Simulation summary

formation of HI* and Zn* from ZnI* and H* on Cu(111) | RPBE//rev-vdW-DF2 (remark: this method puts whole depositions too far uphill) | surface reaction energy ΔE, each adsorbate in its own cell 1.71 eV
non-crystalline Si3N4 with 4.3 surface NH2 and 4.3 surface NH per square nanometer, reaction Mo(CO)6 → Mo(CO)5* + CO at a full inhibitor layer of benzenethiol (bound by PhSH + NH2* → C6H5S* + NH3; 3.4 per nm²), less one molecule per cell,, A = 1.16 nm² per cell | HSE06-D3(BJ)//r2SCAN+rVV10 (remark: not checked against measurements; its edge-sharing tetrahedra may be unusually reactive; one patch of a glass that a learned potential made; the slab has a lower form) | reaction energy to the adsorbed products, relative to the separated reactants 0.00 eV | ΔE_rxn (separated reactants → separated products) 0.13 eV
NHN* dissociation to NH* + N* at the (110) surface of tungsten | r2SCAN+rVV10//rev-vdW-DF2 (remark: not checked against measurements) | surface reaction energy ΔE, each adsorbate in its own cell -2.51 eV
elementary step Al(CH3)3I* + TiI3* → Al(CH3)2I* + Ti(CH3)I3* on Al-terminated Al3Ti(110) | optB88-vdW//rev-vdW-DF2 (remark: this method puts whole depositions too far uphill; an adsorbate has partly split) | surface reaction energy ΔE, each adsorbate in its own cell -0.36 eV
TaNF3* dissociation to TaNF2* + F* over ε-TaN(10-11) with N termination | RPBE//rev-vdW-DF2 (remark: this method puts whole depositions too far uphill) | surface reaction energy ΔE, each adsorbate in its own cell -0.68 eV
HCOOH(ads) → COOH(ads) + H(ads) on Ir(111) at a F precoverage of 11.6 nm⁻², in-plane cell area 1.03 nm² | rev-vdW-DF2 (remark: not checked against measurements) | surface reaction energy ΔE, each adsorbate in its own cell -0.28 eV
the reaction P2* → 2 P* on Al-terminated Al3Ta(110) | RPBE//rev-vdW-DF2 (remark: not checked against measurements) | surface reaction energy ΔE, each adsorbate in its own cell 0.22 eV
the reaction SiF3* → SiF2* + F* on Si-terminated PtSi(011) (axes b < a < c) | optB88-vdW//rev-vdW-DF2 (remark: not checked against measurements) | surface reaction energy ΔE, each adsorbate in its own cell -0.09 eV